First-principles data

crystal & space group & case & functional & remark & result \\
\hline
MnGa & P2_13, #198 & under 10 GPa & SOGGA & - & net magnetic moment μ 0.84 μB per atom \\
CdMgSn & P4/nmm, #129 & - & LDA & doubtful: it includes the strain energy of another functional's geometry & ΔHf -0.04 eV atom⁻¹ \\
MgCdS2 & R3m, #160 & +1% axial strain in the [0001] direction & GGA-PBEsol & - & frequency of the lowest Γ-point optical mode (negative values denote imaginary frequencies) 59.60 cm-1; average κL at 300 K 12.12 W m-1 K-1; lattice contribution to the thermal conductivity normal to the c axis at 300 K 13.56 W m-1 K-1; κL along the c axis at 300 K 9.259 W m-1 K-1; mean phonon thermal conductivity κph at 300 K, excluding phonon-isotope scattering 12.56 W m-1 K-1 \\
Ba2AgCu & R3m & - & HISS & - & frequency of the lowest Γ-point optical mode (negative values denote imaginary frequencies) 46.12 cm-1 \\
BaSb2O6 & P4/mmm & +2% biaxial strain in the (001) plane, other dimensions held & revTPSS & - & calculated band-gap energy 0.00 eV \\
La2Ni8AlSi & Immm, #71 & - & GGA-PBEsol & - & K0 146 GPa \\
InGaBr6 & C2, #5 & - & RS-DDH+SOC & - & calculated band-gap energy 4.37 eV \\
Sn2Ge3S2Se3 & R3m, #160 & under 1 GPa & r²SCAN & - & frequency of the lowest Γ-point optical mode (negative values denote imaginary frequencies) 36.65 cm-1 \\